Calculated properties

Calculations on K2Mg2BiSb (P4mm) with r2SCAN+rVV10 yield an electron density of states mass of 0.14 m_e, an effective density of conduction states at 300 K of 1.3e+18 per cm³, a distance to the next conduction band of 0.13 eV, a hole mass of 0.57 m_e, a hole density of states mass of 3.7 m_e and an effective density of valence states at 300 K of 1.8e+20 per cm³.

With r2SCAN, we obtain for FePd8Au2 (C2/m) an elastic constant (C44) of 80.1 GPa, an elastic constant (C55) of 38.7 GPa, an elastic constant (C66) of 78.6 GPa, an elastic constant (C15) of -19.8 GPa, an elastic constant (C25) of 2.2 GPa and an elastic constant (C35) of 18.1 GPa.

With r2SCAN+rVV10, we obtain for Au3Sn2Bi2 (C2/m) (remark: metallic, and in good metals electrons carry most of the heat) a bulk over shear modulus of 3.30, a longitudinal sound speed of 2.92 km/s, a transverse sound speed of 1.36 km/s, a mean sound speed of 1.53 km/s, a Debye temperature of 155 K and a minimum lattice thermal conductivity of 0.36 W/(m K).

With r2SCAN, we obtain for BaIr2GeAs (I4mm) a quadrupole coupling size (Ge) of 11.2 MHz, a highest NQR line (Ge) of 1.87 MHz, a field gradient Vzz (As) of -4.35 ×10²¹ V/m², a field gradient's asymmetry (As) of 0.00, a quadrupole coupling size (As) of 32.7 MHz and a highest NQR line (As) of 16.3 MHz.

Calculations on ZnS2 (Pa-3) with r2SCAN yield a mean Bader basin volume (Zn) of 11.1 Å³ and a mean Bader basin volume (S) of 20.8 Å³.

Calculations on BaCo2(PO4)2 (R-3) with r2SCAN+U yield an other spins edge below the valence band top of 0.35 eV and an other spins edge above the conduction band bottom of 1.77 eV.

Calculations on C10H12I8N2Te (C2/c) with HSE06 yield a theoretical band gap of 1.53 eV.

With r2SCAN+U, we obtain for AlTi2VO6 (P1) a mean Bader charge (Al) of 2.59 e, a mean Bader charge (Ti) of 2.18 e, a mean Bader charge (V) of 1.62 e and a mean Bader charge (O) of -1.43 e.

Calculations on La2TiRh4As3 (P-4m2) with r2SCAN yield a mean Bader basin volume (La) of 20.6 Å³, a mean Bader basin volume (Ti) of 11.2 Å³, a mean Bader basin volume (Rh) of 19.3 Å³ and a mean Bader basin volume (As) of 18.5 Å³.

With r2SCAN, we obtain for CmO2 (Fm-3m) a log moment slope with log volume of 0.49 and a hydrostatic bulk modulus of 167 GPa.

With r2SCAN, we obtain for SrCd3(CO3)4 (R32) a formation energy of -1.72 eV per atom.

Calculations on C4H8Br2CuN2O4 (C2/c) with r2SCAN+rVV10 yield a quadrupole coupling size (Cu) of 62.5 MHz, a highest NQR line (Cu) of 31.6 MHz, a field gradient Vzz (Br) of 26.4 ×10²¹ V/m², a field gradient's asymmetry (Br) of 0.10, a quadrupole coupling size (Br) of 197 MHz and a highest NQR line (Br) of 98.6 MHz.

Calculations on AcMg2TaN4 (Pmn21) with r2SCAN yield a field gradient Vzz (Ta) of 15.0 ×10²¹ V/m², a field gradient's asymmetry (Ta) of 0.78, a quadrupole coupling size (Ta) of 1149 MHz and a highest NQR line (Ta) of 230 MHz.

With r2SCAN, we obtain for LiAgPuS3 (P21/m) a volume of 21.2 Å³ per atom.

With r2SCAN+rVV10, we obtain for Ca4AuBiO (I4mm) a reflectance (450 nm) of 40 %, a reflectance (550 nm) of 30 %, a reflectance (633 nm) of 22 % and a reflectance (650 nm) of 21 %.

Calculations on Ta4CoSi (I422) with r2SCAN yield an electrons per atom (filled shells, Ta 5d) of 4.1, a band centre from the Fermi level (filled shells, Ta 5d) of -2.16 eV, an electrons per atom (filled shells, Co 3d) of 7.8, a band centre from the Fermi level (filled shells, Co 3d) of -2.14 eV, an electrons per atom (filled shells, Si 3p) of 3.0 and a band centre from the Fermi level (filled shells, Si 3p) of -3.97 eV.

With r2SCAN, we obtain for Y2Cu2Sn (Immm) a net magnetic moment of 0.16 μB per atom.

With r2SCAN, we obtain for ordered Ba1.5Sr1.5Ag2 (Amm2) a unscreened plasma energy of free electrons of 2.09 eV, a least unscreened plasma energy over polarisations of 1.93 eV, a lowest plasmon of 8.03 eV, a plasmonic quality −ε1/ε2 at 633 nm of 0.86, a sunlight absorbed by an opaque piece of 38 % and a daylight through a 10 nm film of 50 %.

Calculations on Ba2HfAs3 (Cmcm) with HSE06 yield a theoretical band gap of 0.00 eV.

Calculations on Sr3NiGa3 (C2/m) with r2SCAN yield a field gradient Vzz (Ni) of -0.92 ×10²¹ V/m², a field gradient's asymmetry (Ni) of 0.97, a quadrupole coupling size (Ni) of 3.60 MHz and a highest NQR line (Ni) of 2.06 MHz.

Calculations on Cr2PaMoO8 (C2) with r2SCAN+U yield a mean electron effective mass of 1.70 electron masses.

With r2SCAN, we obtain for Mg8PtAg2 (C2/m) an elastic constant (C46) of 2.3 GPa.

Calculations on Y3Rh9Sn3P2 (P-62m) with r2SCAN yield a resistivity times mean free path along worst axis of 62.2 ×10⁻¹⁶ Ω m².

With r2SCAN+rVV10, we obtain for Rb2Sc2ZrS6 (C2/m) a theoretical least direct gap of 2.41 eV.